YCoCuGe2 (space group I-4m2, no. 119) / r²SCAN / V/N 16.4 Å³/atom
Y3NS2 (space group Immm, no. 71) / r²SCAN / principal EFG component Vzz at the N site 2.39 ×10²¹ V/m² / ηQ(N) 0.09 / magnitude of the N quadrupole coupling constant 1.18 MHz / frequency of the uppermost N NQR line 0.912 MHz / principal EFG component Vzz at the S site 1.29 ×10²¹ V/m² / ηQ(S) 0.28
In7Sn3 (space group C2/m, no. 12) / r²SCAN / V/N 28.0 Å³/atom
Hf4CoPt (space group I422, no. 97) / r²SCAN / first-neighbor distance r(Co–Pt) 2.74 angstrom / first-neighbor distance r(Hf–Co) 2.76 angstrom
C8H16N2O12Se2V2 (space group P-1) / HSE06 / computed smallest direct gap 3.68 eV
Mn3Sn2S2 (space group R-3m) / r²SCAN / magnetization M 1.45 μB/atom
BiTeO4 (space group C2/c, no. 15) / r²SCAN / first-neighbor distance r(Te–O) 2.03 angstrom / first-neighbor distance r(Bi–O) 2.15 angstrom
V3Mn2Rh (space group P4/mmm) / r²SCAN / average QTAIM atomic volume of V 11.1 Å3 / average QTAIM atomic volume of Mn 14.6 Å3 / average QTAIM atomic volume of Rh 18.6 Å3
CeOF2 (space group P4/mmm, no. 123) / r²SCAN / density-of-states mass of conduction electrons 32 mₑ / Nc at 300 K 4.5e+21 cm^-3 / CB1–CB2 separation 0.00 eV / effective mass of holes 1.3 mₑ / valence band DOS mass 4.1 mₑ / valence band effective density of states Nv at 300 K 2.1e+20 cm^-3
CsUPuO6 (space group Imma) / r2SCAN+U / first-neighbor distance r(U–O) 2.06 angstrom / first-neighbor distance r(Pu–O) 2.09 angstrom / first-neighbor distance r(Cs–O) 3.38 angstrom
BaFeP2O7 (space group P2_1/c, no. 14) / r2SCAN+U / first-neighbor distance r(P–O) 1.51 angstrom / first-neighbor distance r(Fe–O) 2.00 angstrom / first-neighbor distance r(Ba–O) 2.65 angstrom
Pt2NbAl (space group P4/mmm, no. 123) / r²SCAN / C11 291 GPa / C12 179 GPa / C13 204 GPa / C33 296 GPa / C44 134 GPa / C66 76.5 GPa
Tl9InTe6 (space group I4/m) / r2SCAN+rVV10 / V/N 31.7 Å³/atom
Ag2PbSnCl6 (space group R3, no. 146) / r2SCAN+rVV10 / density-of-states mass of conduction electrons 8.1 mₑ / Nc at 300 K 5.8e+20 cm^-3 / CB1–CB2 separation 0.08 eV / effective mass of holes 2.5 mₑ / valence band DOS mass 8.6 mₑ / valence band effective density of states Nv at 300 K 6.3e+20 cm^-3
Ni2IrPt (space group R-3m) / r²SCAN / average QTAIM atomic volume of Ni 10.4 Å3 / average QTAIM atomic volume of Ir 15.3 Å3 / average QTAIM atomic volume of Pt 15.9 Å3
YbSbI6 (space group C2, no. 5) / r2SCAN+rVV10 / N(EF) including spin-orbit coupling 1.05 per eV per atom
Cm(CO3)2 (space group Cc, no. 9) / r²SCAN / V/N 11.7 Å³/atom
Mg5Au6Ge (space group Cmmm, no. 65) / r²SCAN / formation energy per atom -0.47 eV per atom
Sc3SeS2 (space group Immm, no. 71) / r²SCAN / reflectivity at 450 nm 16 % / reflectivity at 550 nm 56 % / reflectivity at 633 nm 71 % / reflectivity at 650 nm 73 %
Rb2TiTeSe2 (space group Cmcm, no. 63) / r2SCAN+rVV10 / average QTAIM atomic volume of Rb 29.1 Å3 / average QTAIM atomic volume of Ti 10.8 Å3 / average QTAIM atomic volume of Te 56.5 Å3 / average QTAIM atomic volume of Se 36.3 Å3
Y4ScAg3 (space group Pmmm, no. 47) / r²SCAN / first-neighbor distance r(Y–Ag) 3.09 angstrom / first-neighbor distance r(Y–Sc) 3.17 angstrom
Cs3VCl7 (space group P4/mbm, no. 127) / r2SCAN+U+rVV10 / magnetization M 0.09 μB/atom
RbH2SBr (space group Pmma, no. 51) / r2SCAN+rVV10 shifted to the HSE06 gap / n (E ∥ a, λ = 589 nm) 1.59 / refractive index for 589 nm light polarised parallel to the b-axis 1.67 / n (E ∥ c, λ = 589 nm) 1.68
Ga2UCl6 (space group P2_1/c, no. 14) / r2SCAN+U / formation energy per atom -1.49 eV per atom